Calculations on ZrPtGe in #216 with DFT-r2SCAN yield a net magnetic moment μ of 0.00 μB per atom.
With DFT-HSE06, we obtain for MgGaAsS in R3m a computed minimum direct band gap of 1.96 eV and a computed band gap including spin-orbit coupling of 1.85 eV.
With DFT-r2SCAN, we obtain for a (10-11)-oriented AlZr3N2 surface in #194 a surface energy of 1.83 J/m2.
With an index that was given by hand, we obtain for MgNi2V2O8 in #64 (gap: HSE06, wavelength: 193, period: 100, width: 30, height: 150) (remark: with an index that was given by hand) a wire-grid extinction ratio (ER) at λ = 193 nm of 51.2 dB, a pass-axis transmittance of the wire grid at 193 nm of 28 %, a Re(ñ) of the film at 193 nm of 2.19 and a thin-film extinction coefficient (k) at λ = 193 nm of 1.19.
Calculations on LaB in #63 with r²SCAN+rVV10 yield a ΔEf of -0.36 eV atom⁻¹.
Calculations on Nb2MoSiTe6 in Pnma with DFT-HSE06 yield a computed Eg of 0.90 eV.
Calculations on the (10-13) surface of Ta5Nb2 in P6/mmm with DFT-r2SCAN yield an E_vac − EF of 3.76 eV.
Calculations on CsRb2VTe4 in #62 with r²SCAN+rVV10 yield a density ρ of 4.38 g/cm^3, an energy relative to competing phases of -4 meV per atom and a cohesive energy per atom of 3.13 eV atom⁻¹.
Calculations on a (001)-oriented GeS2 surface in #115 with r²SCAN+rVV10 yield a surface energy of 0.14 J/m2.
Calculations on Be2PH in #14 with r²SCAN+rVV10 yield a modulus of rigidity (G) of 66 GPa and an E of 156 GPa.
Calculations on a (010)-oriented ordered Sr0.5Ca0.5SnO3 surface in #26 with DFT-r2SCAN yield a surface energy of 1.36 J/m2.
Calculations on Ni4SiB in #62 with r²SCAN, Reuss's bound at 300 K yield a bulk modulus (Reuss bound) at 300 K calculated with r²SCAN of 217.8 GPa.